{"formula": "cyclic adsorbate cyclo[C(CCH)CCHCHCHCH] on a Mo(110) slab", "xc": "rev-vdW-DF2", "shortest interfacial C–Mo bond, adsorbate C to surface Mo [Å]": 2.12, "longest C-C bond length in the adsorbate [Å]": 1.49}